Calculated properties

Calculations on a Ga atom (bonded to 4 O at 1.81 to 1.85 Å) in amorphous InGaZnO4 (cooled at 3 K/ps) (defect-free, quenched sample 4) with r2SCAN (remark: such values missed their lab check; a learned potential made the glass) yield a quadrupole coupling C_Q of ⁷¹Ga of 27.4 MHz and a field-gradient asymmetry η of 0.46.